{"formula": "La2Ni3ZnSb4", "sg": "P-4m2", "xc": "OFR2", "remark": "doubtful: it includes the strain energy of another functional's geometry", "formation energy [eV per atom]": -0.68}